DFT results

- Ag2 F8 Pb1 Zr1 (Pmmm, No. 47): DFT-r2SCAN r²SCAN bandgap excluding SOC 3.32 eV
- O4 Se1 Tl1 (R32, No. 155): r²SCAN shifted to the HSE06 gap photon energy hν at the 1 per micron onset of direct absorption 3.90 eV, calculated offset of the absorption onset above the band gap 0.97 eV, photon energy hν at the 10 per micron onset of direct absorption 4.09 eV, direct absorption coefficient at 589 nm 0.00 per μm, ideal solar conversion efficiency of a 0.5 micron thick PV cell without phonon-assisted absorption 0.1 %
- Ba3 S9 U2 V1 (P3̄m1, No. 164): DFT-HSE06 calculated E_g (direct) 1.48 eV
- Nb1 O4 Pu1 (C2/c, No. 15): DFT-r2SCAN NN Nb–O separation 1.87 angstrom, NN Pu–O separation 2.40 angstrom